Task: estimate the MACE-MPA-0+D3(BJ) (machine-learned potential) result for a freestanding sheet of Re₂S₃Se (P1̄) (2 layers).
Answer: energy of cleavage 0.5 J/m²

Task: estimate the r²SCAN result for the (010) surface of CuPdBiSe3 (P212121) (11.9 Å film).
Answer: mean nearest-neighbour (NN) spacing 2.445 angstrom, separation of the film's two opposite outermost atomic planes 10.50 angstrom and shortest nearest-neighbor distance 2.336 angstrom

Task: estimate the PET-OMAD-S+D3(BJ) (machine-learned potential) result for a Sc-for-Mg substitution in CsK₃Mg₂Pb₂ (Pm) (1 in 8).
Answer: substitutional energy 1.1 eV

Task: estimate the HSE06 result for NiRh₂Zn₄ (I4/mmm).
Answer: electronic density of states near the Fermi level (within about 0.4 eV) 0.154 states/eV per atom

Q: What does r²SCAN give for a (100)-oriented surface of FrTe₂V (C2/c) (11.3 Å film)?
A: The mean nearest-neighbour (NN) spacing is 2.935 angstrom, the separation of the film's two opposite outermost atomic planes is 10.48 angstrom and the shortest nearest-neighbor distance is 2.597 angstrom.

Task: estimate the rVV10 result for Y2Ga2ICl7 (P1).
Answer: E_f -1.9 eV atom⁻¹

Task: estimate the r²SCAN result for the (110) surface of GaAlGe (F-43m) (4.4 Å film).
Answer: mean nearest-neighbour (NN) spacing 2.621 angstrom, separation of the film's two opposite outermost atomic planes 2.403 angstrom and shortest nearest-neighbor distance 2.605 angstrom

Q: What does PBEsol give for a (100)-oriented surface of Ga₂TiZr₂ (P4/mbm) (10.5 Å film)?
A: The WF is 3.8 eV.

Q: What does PBEsol+DMFT give for Ti9InGa2N3 (P-3m1)?
A: The highest long-lived on-site d-electron moment in the paramagnetic (PM) phase is 0.230 μB, the maximum instantaneous local moment of a d shell is 1.610 μB and the mass enhancement factor is 1.290.

Q: What does rev-vdW-DF2 give for CrSe₈Te₃ (P3̄m1)?
A: The D_calc is 5.846 g/cm3, the mean nearest-neighbour (NN) spacing is 2.655 angstrom, the lattice constant a is 7.783 angstrom, the unit cell dimension c is 5.775 angstrom, the mean interatomic distance between tellurium and its 6 nearest neighbouring atoms is 2.823 angstrom and the mean interatomic distance between chromium and its 6 nearest neighbouring atoms is 2.535 angstrom.

Q: What does MS-B86bl give for silicon phosphide (Pnnm)?
A: The photon energy at which the absorption coefficient reaches 10 μm⁻¹ is 1.963 eV, the optical reflectivity at a wavelength of 589 nm is 38.75 %, the refractive index n (λ = 589 nm) is 4.149, the imaginary part of the refractive index at 589 nm is 0.762, the refractive index n (λ = 193 nm) is 1.566 and the imaginary part of the refractive index at 193 nm is 2.737.

Task: estimate the PBEsol result for a Cu-for-Ag substitution (12-fold site) in Ag₈Al₄Y (C2/m) (1 in 16).
Answer: lattice constant a 10.51 angstrom, lattice parameter b 9.145 angstrom, unit cell dimension c 5.283 angstrom, doped-site bond distance d_avg, averaged over the 12 nearest neighbours 2.819 angstrom and relative variation of the volume per atom -1.332 %

Task: estimate the r²SCAN+SOC result for a neutral Nb antisite on the Ta site (site 1 of 2) in C₈NbTa₃Ti₄ (P1̄) (32-atom cell, from the pure elements) (remark: doubtful: it includes the strain energy of another functional's geometry).
Answer: energy of formation 0.2 eV

Task: estimate the PBEsol result for CrIr₅ (Cmmm).
Answer: lattice constant a 3.791 angstrom, lattice parameter b 11.36 angstrom and unit cell dimension c 3.800 angstrom

Task: estimate the r²SCAN result for As₂Fe₃Ti₂ (R3m).
Answer: lattice constant a 4.000 angstrom and unit cell dimension c 19.48 angstrom

Q: What does PBEsol give for a (001)-oriented surface of N₃ScW (P2₁/m) (15.0 Å film)?
A: The surface energy σ is 1.1 J/m².

Q: What does HSE12 give for the (101) surface of CaNi2Cu4 (I4/mmm) (11.3 Å film)?
A: The WF is 4.3 eV.

Q: What does r²SCANh give for Se substituting for O (site 1 of 2) in CdTlN3O6 (R3) (16.7% Se)?
A: The theoretical width of the largest electronic gap close to EF is 2.014 eV and the theoretical energy of the lowest unoccupied state relative to the highest occupied state is 2.014 eV.

Q: What does r²SCAN give for As₃Ba₂Li₄P (Amm2)?
A: The average volume per atom is 22 Å³/atom.

Task: estimate the PBEsol result for AlIn₃P₂Sb₂ (Cmm2).
Answer: theoretical energy of the lowest unoccupied state relative to the highest occupied state 0.110 eV

Task: estimate the r²SCAN result for a neutral Ge vacancy in YRhGe (Pnma) (24-atom cell).
Answer: electronic density of states near the Fermi level (within about 0.4 eV) 0.537 states/eV per atom

Task: estimate the HSE12s result for a (100)-oriented surface of La₃NiPt₃ (Imm2) (10.1 Å film) (remark: doubtful: it includes the strain energy of another functional's geometry).
Answer: surface energy σ 1.1 J/m²

Q: What does r²SCAN+rVV10 give for a (110)-oriented surface of Ru₃Ti₄W (P4/mmm) (6.5 Å film)?
A: The WF is 4.7 eV.

Task: estimate the BEEF-vdW result for CoNi2Au6Ga6 (R3) (remark: doubtful: it includes the strain energy of another functional's geometry).
Answer: E_f -0.1 eV atom⁻¹